Computed values

Task: estimate the B3LYP-D4/C-PCM with 12 explicit outer waters result for [MoO2(C2HO4)2(H2O)](aq) (octahedral, singlet, ligand bound by 3 carboxyl O, protonated at carboxyl O ×2; ligand, in any protonation state: oxalate).
Answer: average Mo–O(carboxyl) bond length 2.099 Å, ⟨r(Mo–O_oxo)⟩ 1.699 Å, average Mo–OH₂ bond length 2.175 Å, number of solute–H···OH₂ hydrogen bonds to the outer waters 4 and number of hydrogen bonds accepted from outer-sphere water molecules 7